Calculated properties

* α-Al2O3, complex of a missing Al atom and Ge substituting for Al, charge 0, spin 1, about C1 symmetry, nucleus: Al with 6 O at 1.84 to 1.99 Å, 1.87 Å from the atom with the most spin, mean of 2 alike: PBEsol on HSE06 geometries (remark: the ground state is unsure; the isotropic part lacks core polarization) isotropic ²⁷Al hyperfine coupling a -8.21 MHz, axial ²⁷Al hyperfine coupling b (A∥ = a + 2b) 0.47 MHz